PBEsol + Boltzmann transport predicts that Au$_{3}$Hf (space group Pmmn) (a < b setting) (remark: the same calculation in r2SCAN missed its lab check) has a phonon-limited electrical resistivity along a at 673 K of 47.0 μΩ·cm, a ρ$_{ph}$ along the b axis at 673 K of 30.9 μΩ·cm, a phonon-limited electrical resistivity along c at 673 K of 73.7 μΩ·cm and a directionally averaged electron-phonon resistivity at 673 K of 44.6 μΩ·cm.